{"compound": "hexagonal Hf2RuAl3(10-10) slab", "space_group": "P6_3/mmc, #194", "method": "RPBE", "DFT (RPBE) adsorption energy for H* [eV]": -0.877}
{"compound": "tetragonal ThCo2Sn2(112) slab", "space_group": "P4/nmm, #129", "method": "RPBE", "DFT (RPBE) adsorption energy for H* [eV]": -0.45, "OH adsorption energy (RPBE) [eV]": -1.10, "difference in adsorption energy (H minus OH) calculated with the RPBE functional [eV]": 0.65}
{"compound": "rhombohedral TiAl8C7(0001) slab", "space_group": "R-3m, #166", "method": "RPBE", "DFT (RPBE) adsorption energy for H* [eV]": -0.26}
{"compound": "monoclinic Cu2ZnSiSe3S(010) slab", "space_group": "Pc, #7", "method": "RPBE", "DFT (RPBE) adsorption energy for H* [eV]": 1.11}